Computed values

## Si2N2O [Cmc21], Bi on Si's site, charge -2, spin 1/2, about C1 symmetry
r²SCAN on HSE06 geometries results
remark: this charge is never the stable one
net spin on all the Bi atoms: 0.54 electrons
net spin on all the N atoms: 0.32 electrons
net spin on all the O atoms: 0.10 electrons
net spin on all the Si atoms: 0.04 electrons

## gas-phase dissociation TeMe(NiPr2)⁻ (in loosely held pieces) → TeMe + NiPr2⁻
ωB97M-V//ωB97X-D3(BJ) results
remark: not checked against measurements
dissociation energy at 0 K: 1.31 eV